Within PW6B95-D3(BJ)//ωB97X-D3(BJ), the gas-phase ligand exchange B(CH3)3 + SiCl(CH3)3 → BCl(CH3)2 + Si(CH3)4 (remark: not checked against measurements) is found to have a reaction enthalpy ΔH$_{r}$ (298 K) of 15.9 kJ/mol. The reaction Sn(OH)* + 3 F* → Sn vacancy + SnF3(OH)(g) at a top Sn atom (originally bonded to 6 F) on SnF$_{4}$(001) (1.65 nm² cell) was studied in ωB97M-V//r2SCAN+rVV10 (remark: not checked against measurements), where its energy cost of releasing the etch product from the surface into the gas phase equals 4.49 eV. Within RPBE on r2SCAN geometries, Ga migration by the vacancy mechanism in RhSi [Pnma] (on Si's site, paired with a vacancy of Si, axes b < a < c) (remark: not checked against measurements; activation energies built on it missed their lab check) is found to have a migration energy along [010] of 0.87 eV, an upper-bound activation energy for migration in three dimensions of 1.77 eV and a maximum saddle-point energy of the dopant-moving jumps, with the lowest dopant–vacancy pair as zero of 0.76 eV. A Zn substitutional on B in c-BN (net spin 1 μB at charge 0 and 0 μB at charge -1) was studied in DD-r2SCAN (remark: from an extrapolated curve; such barriers missed their lab check, and real ones can be far lower), where its classical hole capture barrier at charge -1 from the configuration coordinate diagram equals 0.52 eV. The reaction As-As + H2 → As-H + H-As of one molecule with one As-As bond in As$_{2}$Se$_{3}$ in non-crystalline form (at one 2.54 Å bond picked for a low product, with the attacked As bonded to 2 Se and 1 As, and the leaving As to 2 Se and 1 As at angles of 84° and 114° to the bond) was studied in rev-vdW-DF2 on r2SCAN+rVV10 geometries (remark: not checked against measurements; a learned potential made the glass), where its E(pre-reaction complex) − E(empty glass) − E(free molecule) equals 0.05 eV. Within binary-encounter-Bethe (BEB) theory on G0W0 levels//ωB97X-D3(BJ), gaseous ZnH(vinyl) (name: hydrido(vinyl)zinc) (remark: not checked against measurements) is found to have an energy of the electron-impact ionisation cross-section maximum of 78 eV. Within PBEsol, Ru substituting for W at the (103)[010] symmetric tilt grain boundary in C11b WSi2 (one solute atom per 1.00 nm²) (remark: not checked against measurements) is found to have a minimum segregation energy over all sites, relative to a substitutional site in bulk WSi$_{2}$ (negative if bound) of -0.44 eV. An O atom (bonded to 1 In and 2 Zn; to 1 In and 3 Zn without the defect; 2.91 Å from the defect) at interstitial H (charge -1; as a hydroxyl; nearest metals Zn at 2.2 Å, Zn at 2.4 Å, Zn at 2.5 Å, Zn at 2.5 Å and Zn at 2.6 Å) in In-Zn-O in the amorphous phase (In:Zn at. ratio 1:3) was studied in r2SCAN (remark: such values missed their lab check; a learned potential made the glass; it may ionize in a larger cell; metals trap two of the electrons, and in HSE06 such forms are almost never as stable as charge +1), where its C_Q(¹⁷O) equals 5.25 MHz and its quadrupolar asymmetry equals 0.33. Within r2SCAN, the H–Y complex (H$_\text{i}$–Y$_\text{Zr}$) in ZrHfO$_{4}$ [Pc] (net spin 1 μB at charge -1 and 0 μB at charge -2, in a metastable form at charge -2) (remark: one charge is never the lowest (negative U)) is found to have a total mass-weighted distortion ΔQ (-1/-2) of 6.22 amu^½ Å and a maximum displacement of any atom between the q = -1 and q = -2 geometries of 0.70 angstrom. gaseous PO2(OH) (name: hydroxodioxophosphorus) was studied in binary-encounter-Bethe (BEB) theory on G0W0 levels//ωB97X-D3(BJ) (remark: this method missed its lab check), where its maximum total electron-impact ionization cross section equals 7.25 Å². The band of the antisymmetric Mo-N stretch of NH2 bonded to two Mo (one mode per cell) at the reacting site before the step NH2* → NH* + H* (earlier: NH2 is adsorbed alone) on adsorbate-free Mo(110) (1.1 nm² cell) was studied in PBEsol, where its bond length averaged over the stretching bonds equals 2.156 angstrom. Ge at an interstitial site in fluorite CaF$_{2}$ (in the lowest form on its migration path) was studied in PBEsol (remark: not checked against measurements), where its defect relaxation volume for q = 0 equals 34.1 Å^3.